According to DD-PBE0 on HSE06 geometries, Se at a substitutional site paired with Au at a substitutional site in c-elemental silicon (charge +1, spin 1, about C3v symmetry, nucleus: Au with 3 Si at 2.40 Å and 1 Se at 2.74 Å, part of the defect and with the most spin) (remark: transition-metal guests' couplings missed their lab check; the ground state is unsure; the orbital term is left out, and may be large) has an A_iso(¹⁹⁷Au) of -39.4 MHz and a b(¹⁹⁷Au) (A_∥ = A_iso + 2b) of -10.4 MHz.